{"compound": "monoclinic FeCuNi2", "space_group": "P2/m", "method": "DFT-PBE", "mean Cu–neighbor distance (12 nearest neighbors) [Å]": 2.527}
{"compound": "monoclinic AgCuNiSn", "space_group": "Pm", "system": "SL with (m, n) = (2, 2)", "method": "DFT-PBEsol", "mean Cu–neighbor distance (12 nearest neighbors) [Å]": 2.752, "mean Ni–neighbor distance (12 nearest neighbors) [Å]": 2.752}
{"compound": "monoclinic Ag2CuAuPd2Sn2", "space_group": "Pm", "system": "SL with (m, n) = (2, 2)", "method": "DFT-PBEsol", "mean Cu–neighbor distance (12 nearest neighbors) [Å]": 2.833, "mean Au–neighbor distance (12 nearest neighbors) [Å]": 2.899}